First-principles data

LiTl2AsBr6 (R-3) by r²SCAN+rVV10 → ΔEf -0.9 eV/atom
C13H8N2O5 (Fdd2) by r²SCAN+rVV10 → ΔEf -0.1 eV/atom
Mg3Zn2In (P4/mmm) by r²SCAN → ΔEf -0.1 eV/atom
CsNaBa2Cl6 (R3) by r²SCAN+rVV10 → ΔEf -2.6 eV/atom
Zr3NiIr2GaAl2 (Amm2) by r²SCAN → ΔEf -0.9 eV/atom
ZrNiPd2 (P4/mmm) by r²SCAN → ΔEf -0.6 eV/atom
cobaltaustinite (CaCo(AsO4)(OH)) by r²SCAN+U → ΔEf -2.0 eV/atom
Hf2V3Ru (P63/mmc) by r²SCAN → ΔEf -0.3 eV/atom
YPd14Au (P4/mmm) by r²SCAN → ΔEf -0.2 eV/atom
SrMgAu2 (R-3m) by r²SCAN → ΔEf -0.7 eV/atom
TlInP2Se6 (P-1) by r²SCAN+rVV10 → ΔEf -0.4 eV/atom
InSn2Bi (Pmmn) by r²SCAN+rVV10 → ΔEf 0.0 eV/atom
Pd2AuAl2 (Cmc21) by r²SCAN → ΔEf -0.7 eV/atom
Pd6B (Fddd) by r²SCAN → ΔEf -0.2 eV/atom
Ti3Zn (Pmmn) by r²SCAN → ΔEf -0.1 eV/atom
Zr2C (P42/mnm) by r²SCAN → ΔEf -0.7 eV/atom
La2Zn4GaSi3 (P-4m2) by r²SCAN → ΔEf -0.5 eV/atom
Hf2TaInC2 (P63/mmc) by r²SCAN → ΔEf -0.8 eV/atom
AmCdBi2 (I4/mmm) by r²SCAN+rVV10 → ΔEf -0.5 eV/atom
Ba4Al3Si5 (P-6m2) by r²SCAN → ΔEf -0.5 eV/atom
ScPdAg (Cmcm) by r²SCAN → ΔEf -0.6 eV/atom
Ta2WCo9 (P4/mmm) by r²SCAN → ΔEf 0.0 eV/atom
Na2Ag2PuTe4 (C2/m) by r²SCAN+rVV10 → ΔEf -0.8 eV/atom
Sc4Co3Pd (P4/mmm) by r²SCAN → ΔEf -0.5 eV/atom